Computed values

compound  space group  theory  result
LaRhC2  Cc  r2SCAN  average Bader volume of La 20.0 Å3; average Bader volume of Rh 18.5 Å3; average Bader volume of C 11.1 Å3
Ca9Al4  I4/m  r2SCAN  average Bader volume of Ca 18.5 Å3; average Bader volume of Al 59.3 Å3